According to r2SCAN meta-GGA, an O atom (bonded to 3 Ga; 2.64 Å from the defect) at an O vacancy holding one H (charge +1; as H on metal; the missing O was bonded to 3 Ga; nearest metals Ga at 1.7 Å, Ga at 1.8 Å, Ga at 2.6 Å, Ga at 3.3 Å and Ga at 3.4 Å) in amorphous Ga-Zn-O with Ga:Zn = 5:1 (remark: not checked against measurements; a learned potential made the glass; includes a lasting rearrangement of the glass; without the cell's charged background, about 0.2 eV higher per unit of positive charge; with the core hole its sign may differ) has an O 1s binding energy shift in the initial-state approximation, relative to the O mean in the pristine film of 0.33 eV and an O 1s binding energy shift in the initial-state approximation, relative to the same atom without the defect of 0.32 eV.